First-principles data

[r2SCAN+rVV10] Si(001)-(2×1):H surface with SB steps of the rebonded type, bare only at the reaction site, reaction Ge2H6(g) → GeH3* + GeH3* (dissociative adsorption) at the two atoms of the upper terrace's last dimer (bare Si and bare Si), 4.73 nm² surface cell: TS bond distance Ge-Si, shorter of the two bonds formed in the reaction = 2.76 Å, TS bond distance Ge-Si, longer of the two bonds formed in the reaction = 3.06 Å, TS bond length of the Ge–Ge bond that is cleaved = 2.56 Å, lower bound on the imaginary frequency of the transition state = 192 cm^-1